According to MACE-MPA-0 (machine-learned potential), Fe5CoNi2 in I4/mmm has a lowest ω$_{opt}$(Γ) (< 0 if imaginary) of 115.5 cm^-1.

According to PBEsol, wurtzite cadmium oxide (+2% axial strain along [11-20] at fixed cross-section) has a lowest ω$_{opt}$(Γ) (< 0 if imaginary) of 56.97 cm^-1.

According to r2SCAN, MnLaNP in P4/nmm (remark: doubtful) has a lowest ω$_{opt}$(Γ) (< 0 if imaginary) of 112.0 cm^-1.

According to PET-OMat-S (machine-learned potential), Cu$_{11}$Ru in C2/m has a lowest ω$_{opt}$(Γ) (< 0 if imaginary) of 103.1 cm^-1.

According to HSE06, Co2NiSn in P4/mmm (on the lattice of Co2NiGa) has a lowest ω$_{opt}$(Γ) (< 0 if imaginary) of 152.1 cm^-1.

At the MACE-MPA-0 (machine-learned potential) level, Rh$_5$Mn in Cmmm shows a lowest ω$_{opt}$(Γ) (< 0 if imaginary) of 133.7 cm^-1.

According to PET-MAD-S 1.6 (machine-learned potential), SnZrFr$_8$Te$_8$ in Amm2 has a lowest ω$_{opt}$(Γ) (< 0 if imaginary) of 11.84 cm^-1.

According to SevenNet-l3i5 (machine-learned potential), Cu$_2$Co$_3$Ti$_2$ in R3m has a lowest ω$_{opt}$(Γ) (< 0 if imaginary) of 39.92 cm^-1.

At the MACE-MPA-0 (machine-learned potential) level, AgCu2LaBi2 in P-3m1 shows a lowest ω$_{opt}$(Γ) (< 0 if imaginary) of 39.67 cm^-1.

At the PBEsol level, greenockite (cadmium sulfide) ((10-10) in-plane biaxial strain of +2%, no out-of-plane cell relaxation) shows a lowest ω$_{opt}$(Γ) (< 0 if imaginary) of 47.48 cm^-1.

According to MACE-MPA-0 (machine-learned potential), WPt2Ni2 in C2/m has a lowest ω$_{opt}$(Γ) (< 0 if imaginary) of 109.8 cm^-1.

According to PET-OMat-S (machine-learned potential), Sn$_6$Au$_3$La$_2$ in I4mm has a lowest ω$_{opt}$(Γ) (< 0 if imaginary) of -28.11 cm^-1.

According to HSE06, MoNb$_4$Ti in F-43m has a lowest ω$_{opt}$(Γ) (< 0 if imaginary) of 111.6 cm^-1.

According to PBEsol, BaNiSn2 in Cmcm has a lowest ω$_{opt}$(Γ) (< 0 if imaginary) of 48.43 cm^-1.

At the PET-OMat-S (machine-learned potential) level, Ga$_6$BP$_6$Sb in R3m shows a lowest ω$_{opt}$(Γ) (< 0 if imaginary) of 35.81 cm^-1.

At the EAM (force field) level, Al$_3$Fe$_4$ in I4/mmm (remark: doubtful: it relaxed to a cell whose proportions differ from the given one's by over 8%) shows a lowest ω$_{opt}$(Γ) (< 0 if imaginary) of 83.16 cm^-1.